Computed values

formula; space group; system; theory; ¹⁷O isotropic hyperfine coupling constant [MHz]; axial component of the ¹⁷O hyperfine tensor, (A∥ − A_iso)/2 [MHz]; ¹⁷O quadrupole coupling constant [MHz]; quadrupolar asymmetry parameter η_Q; spin-up minus spin-down electron count in the atom's Voronoi cell [electrons]; s contribution to the site's PAW-sphere spin magnetisation [electrons]
monoclinic HfO2; #14; W-on-Hf substitution paired with a Mg-on-Hf substitution (W(Hf)–Mg(Hf)), charge -2, spin 1, about C1 symmetry, nucleus: O with 2 Hf at 2.04 to 2.09 Å and 1 W at 2.06 Å, 2.06 Å from the atom with the most spin; HSE06 hybrid DFT; 2.37; -2.81; -2.85; 0.40; 0.082; -0.001